* copper metavanadate [#2]: Boltzmann equation in r2SCAN+U proportion of κ_lat due to intermode phonon tunnelling at 300 K (Boltzmann transport, r²SCAN+U) 7.76 %, mean phonon Γ/ω at 300 K (r2SCAN+U BTE) 2.80 %
* Cu1 F7 Sr1 Zn1 [#14]: Boltzmann equation in r2SCAN+U proportion of κ_lat due to intermode phonon tunnelling at 300 K (Boltzmann transport, r²SCAN+U) 38.47 %, mean phonon Γ/ω at 300 K (r2SCAN+U BTE) 4.16 %
* Ce1 Mn1 O6 Te1 [#163]: Boltzmann equation in r2SCAN+U proportion of κ_lat due to intermode phonon tunnelling at 300 K (Boltzmann transport, r²SCAN+U) 7.16 %, mean phonon Γ/ω at 300 K (r2SCAN+U BTE) 2.15 %
* MgHfCl6 [P-31c]: Boltzmann equation in r2SCAN+U+rVV10 proportion of κ_lat due to intermode phonon tunnelling at 300 K (Boltzmann transport, r²SCAN+U) 6.78 %, lattice thermal conductivity along the least conductive direction at 300 K (BTE, r2SCAN+U) 0.69 W/mK, κL,max/κL,min (300 K, r2SCAN+U+vdW) 3.53, avg. phonon Γ/ω (r2SCAN+U+vdW, 300 K) 3.0 %, orientation-averaged phonon thermal conductivity at T = 300 K from r²SCAN+U Boltzmann transport calculations 1.87 W/mK
* iron orthosilicate [#62]: Boltzmann equation in r2SCAN+U proportion of κ_lat due to intermode phonon tunnelling at 300 K (Boltzmann transport, r²SCAN+U) 14.05 %, mean phonon Γ/ω (r2SCAN+U, 300 K) 3.2 %
* Mn1 O4 Sb2 [#135]: Boltzmann equation in r2SCAN+U proportion of κ_lat due to intermode phonon tunnelling at 300 K (Boltzmann transport, r²SCAN+U) 13.70 %, mean phonon Γ/ω at 300 K (r2SCAN+U BTE) 2.51 %
* Cr2 Li3 O6 V1 [#12]: Boltzmann equation in r2SCAN+U proportion of κ_lat due to intermode phonon tunnelling at 300 K (Boltzmann transport, r²SCAN+U) 5.32 %, mean phonon Γ/ω at 300 K (r2SCAN+U BTE) 2.01 %
* Bi2 Fe4 O9 [#55]: Boltzmann equation in r2SCAN+U proportion of κ_lat due to intermode phonon tunnelling at 300 K (Boltzmann transport, r²SCAN+U) 12.82 %, mean phonon Γ/ω at 300 K (r2SCAN+U BTE) 3.03 %
* Cl1 Cu1 O3 Sr2 [#129]: Boltzmann equation in r2SCAN+U+rVV10 proportion of κ_lat due to intermode phonon tunnelling at 300 K (Boltzmann transport, r²SCAN+U) 6.14 %, avg. phonon Γ/ω (r2SCAN+U+vdW, 300 K) 2.31 %
* double perovskite NiMnSc2O6: Boltzmann equation in r2SCAN+U proportion of κ_lat due to intermode phonon tunnelling at 300 K (Boltzmann transport, r²SCAN+U) 15.01 %, mean phonon Γ/ω (r2SCAN+U, 300 K) 2.5 %
* Ba2 Fe3 O8 Y1 [#123]: Boltzmann equation in r2SCAN+U proportion of κ_lat due to intermode phonon tunnelling at 300 K (Boltzmann transport, r²SCAN+U) 10.91 %, mean phonon Γ/ω at 300 K (r2SCAN+U BTE) 3.24 %
* orthorhombic YTiO3: Boltzmann equation in r2SCAN+U proportion of κ_lat due to intermode phonon tunnelling at 300 K (Boltzmann transport, r²SCAN+U) 8.68 %, mean phonon Γ/ω (r2SCAN+U, 300 K) 2.0 %
* murdochite-type Ni6MnO8: Boltzmann equation in r2SCAN+U proportion of κ_lat due to intermode phonon tunnelling at 300 K (Boltzmann transport, r²SCAN+U) 3.00 %, mean phonon Γ/ω at 300 K (r2SCAN+U BTE) 1.60 %
* orthorhombic yttrium manganite: Boltzmann equation in r2SCAN+U proportion of κ_lat due to intermode phonon tunnelling at 300 K (Boltzmann transport, r²SCAN+U) 8.66 %, mean phonon Γ/ω at 300 K (r2SCAN+U BTE) 1.91 %
* CoGa2O4 [Fd-3m]: Boltzmann equation in r2SCAN+U proportion of κ_lat due to intermode phonon tunnelling at 300 K (Boltzmann transport, r²SCAN+U) 3.35 %, mean phonon Γ/ω at 300 K (r2SCAN+U BTE) 1.54 %
* Co1 Mg2 O8 V2 [#64]: Boltzmann equation in r2SCAN+U proportion of κ_lat due to intermode phonon tunnelling at 300 K (Boltzmann transport, r²SCAN+U) 7.02 %, mean phonon Γ/ω at 300 K (r2SCAN+U BTE) 1.62 %